According to r2SCAN shifted to the HSE06 gap + SOC, PbIn2ThTe4 (space group P2/m, monoclinic) has a calculated onset above band gap of 0.56 eV, an onset of direct absorption at 10 per μm of 1.42 eV, a direct absorption at 589 nm of 29 per μm and an efficiency of an ideal solar cell 0.5 μm thick by direct absorption of 6.8 %. At the r2SCAN+rVV10 level, Fr2InGaCl6 (space group Fm-3m, cubic) shows a nearest neighbours (In–Cl) of 2.53 Å, a nearest neighbours (Ga–Cl) of 2.83 Å and a nearest neighbours (Fr–Cl) of 3.79 Å.